DFT results

r2SCAN+rVV10 run on BiSr₂ (I4/mmm, No. 139), (103)-oriented surface, outermost layer Sr, subsurface Sr and Bi and, on the other side, outermost layer Sr, subsurface Bi finished: average surface energy = 0.69 J/m2, mean tensile surface stress averaged over in-plane directions = 0.5 N/m